DFT results

Within SCAN+rVV10, the (0001) surface of TaNi3 (R-3m) (12.8 Å film) is found to have a work function of 5.16 eV.
the (11-20) MoRhCo2 surface (No. 156) (4.0 Å film) was studied in SOGGA, where its work function equals 4.33 eV.
Within MS-B86bl, the (11-20) Mo3Co2NiSi3 surface (No. 156) (7.6 Å film) is found to have a work function of 4.39 eV.
Within WC, the (10-10) Sc6Zr2Ag surface (No. 189) (14.6 Å film) is found to have a work function of 2.78 eV.
Within HSE06, the (10-10) surface of Rh2Pt7 (P-31m) (8.2 Å film) is found to have a work function of 5.18 eV.
The (100) surface of RuCoNi (I4mm) (10.2 Å film) was studied in HSE03, where its work function equals 4.24 eV.
Within PBEsol, the (010) PtPd5Cu6 surface (No. 65) (6.3 Å film) is found to have a work function of 5.21 eV.
the (110) TaNbSi surface (No. 69) (8.8 Å film) was studied in optB88-vdW, where its work function equals 4.23 eV.
Within r2SCAN, a (100) slab of CaPdNiP2 (about 8 Å thick) is found to have a work function of 3.89 eV.
Within r2SCAN, the (110) Zr3Ti2Ag surface (No. 123) (4.3 Å film) is found to have a work function of 3.87 eV.
Within vdW-DF-cx, a (010) slab of PdNiSn (about 9 Å thick (on the ordered crystal's own axes)) is found to have a work function of 4.47 eV.
the (110) ZrAu2Al surface (No. 225) (7.0 Å film) was studied in PBEsol, where its work function equals 4.35 eV.
A (100) film of NiAgZn4 (about 13 Å thick ({001} on the underlying tetragonal axes), with Li for the outermost Zn) was studied in r2SCAN, where its work function equals 2.87 eV.
A (101) slab of Ag6Al (about 9 Å thick ({771} on the underlying cubic axes), with Cu for the outermost Ag) was studied in HSE06, where its work function equals 4.11 eV.
The (010) surface of CrCo5 (Cm) (7.4 Å film) was studied in PBEsol (remark: doubtful: the cells may be in different spin or electronic states, so their differences needn't come from the stated change), where its work function equals 4.43 eV.
Within PBEsol, the (110) TiRuFeGe surface (No. 216) (10.4 Å film) is found to have a work function of 4.45 eV.